Calculated properties

Compound	Symmetry	Theory	Result
Rb2UO4	I4/mmm	r²SCAN	average Bader volume of Rb 26.0 Å^3; average Bader volume of U 14.2 Å^3; average Bader volume of O 16.3 Å^3
LaIrGe	P2_13	r²SCAN	average Bader volume of La 22.7 Å^3; average Bader volume of Ir 26.9 Å^3; average Bader volume of Ge 19.3 Å^3
hexagonal MnPtGa	-	r²SCAN	average Bader volume of Mn 11.2 Å^3; average Bader volume of Pt 21.7 Å^3; average Bader volume of Ga 12.3 Å^3
GdB2C2	P4/mbm	r²SCAN	average Bader volume of Gd 15.5 Å^3; average Bader volume of B 3.6 Å^3; average Bader volume of C 14.8 Å^3